At the RPBE on rescaled PBEsol geometries level, the cobalt impurity atom on the (111) facet of Cu [Fm3̄m] (Co substituting for a mid-terrace surface Cu atom on unreconstructed vicinal (332), close-packed B-type steps (triangular microfacet), terrace width 11.7 Å, one Co per 7.6 Å of step) shows a Co magnetic moment of 1.6 μ_B.